Calculated properties

TaMoSe4 (No. 164) was studied in rev-vdW-DF2 (remark: doubtful: the average over energy may be far from the value at the Fermi level itself, and can even change the other way), where its D(E) averaged from about 0.4 eV below to about 0.4 eV above EF equals 0.355 states/eV per atom.